Calculated properties

DFT (PBE) predicts that rhombohedral Al3Ni (R-3m, No. 166) has a density of states within about 0.2 eV of the Fermi level of 0.345 states/eV per atom.